Computed values

Na4BiIn3O8 (space group R-3m) | r²SCAN | calculated band gap Eg: 1.8 eV
Ba2Fe2Ti4O13 (space group C2/m) | HSE06 | calculated band gap Eg: 3.8 eV
Cl2 Cs1 Ge1 I1 (space group Cm, #8) | HSE06 | calculated band gap Eg: 1.4 eV
Cs1 F12 Mo3 Rb2 (space group R-3m, #166) | r²SCAN+U | calculated band gap Eg: 3.8 eV
I6 Mo1 Tl2 (space group R-3, #148) | HSE06 | calculated band gap Eg: 0.0 eV
Nb1 Ta2 (space group P-3m1, #164) | r²SCAN | calculated band gap Eg: 0.0 eV
Cr1 Pd2 Te6 (space group C2/m, #12) | r²SCAN+rVV10 | calculated band gap Eg: 0.0 eV
C8H18Br4Si2 (space group P-1) | HSE06 | calculated band gap Eg: 5.0 eV